First-principles data

| Formula | Space group | Case | Theory | Remark | Work function [eV] |
|---|---|---|---|---|---|
| calcium indium oxide Ca4In2O | I4_1/amd, No. 141 | (001)-oriented surface, 20.5 Å thick film | DFT-PBEsol | - | 3.28 |
| S1 Sb4 Sc5 | I4/mmm, No. 139 | (100)-oriented surface, 6.0 Å thick film | HSEsol | - | 3.98 |
| zirconium ruthenium oxide Zr3RuO | - | (110)-oriented slab, about 9 Å thick, orientation given in the ordered crystal's axes, with titanium in place of the outermost zirconium | DFT-r2SCAN | - | 3.44 |
| Ge1 Hg1 Te4 Tl2 | I-42m, No. 121 | (001)-oriented surface, 10.5 Å thick film | DFT-HSE06 | - | 5.22 |
| SnMoSe3Te | Pm | sheet, 2 layers | DFT (LDA) | doubtful | 5.59 |
| titanium arsenide (TiAs) | P2_13, No. 198 | (001)-oriented surface, 10.0 Å thick film | DFT-r2SCAN | - | 4.30 |
| manganese aluminum silicide MnAlSi | P4/nmm, No. 129 | (001)-oriented surface, 22.8 Å thick film | DFT-PBEsol | - | 4.66 |
| zirconium antimonide ZrSb | Cmcm, No. 63 | (010)-oriented surface, 5.2 Å thick film | DFT-r2SCAN | - | 4.56 |
| Ge1 Hg1 Rb2 Se4 | I-42m, No. 121 | (001)-oriented surface, 10.4 Å thick film | DFT-r2SCAN | - | 5.35 |
| Sr-Zn-Sn compound SrZnSn2 | P2_1/m, No. 11 | (010)-oriented surface, 13.5 Å thick film | DFT-r2SCAN | - | 3.78 |
| Sc-Pd-In compound ScPdIn2 | - | (001)-oriented slab, ~11 Å thick, indexed on the ordered crystal's axes | BEEF-vdW | - | 4.16 |
| U-Cu-Bi compound UCuBi2 | P4/nmm, No. 129 | (100)-oriented surface, 4.5 Å thick film | DFT-PBEsol | not the ground state | 3.96 |
| hafnium sulfide Hf2S3 | C2/m, No. 12 | (010)-oriented surface, 15.9 Å thick film | DFT-r2SCAN | - | 3.95 |
| Sc-Rh-Ga compound Sc4Rh2Ga | R-3m, No. 166 | (0001)-oriented surface, 14.5 Å thick film | DFT-PBEsol | - | 2.82 |
| barium palladium germanide Ba3Pd2Ge4 | - | (110)-oriented slab, about 8 Å thick, orientation given in the ordered crystal's axes, with platinum in place of the outermost palladium | DFT-HSE06 | doubtful: this k-mesh is coarse for a metal | 3.20 |
| Rh-In compound Rh2In3 | P-3m1, No. 164 | (0001)-oriented surface, 21.9 Å thick film | r²SCAN+SOC | - | 4.34 |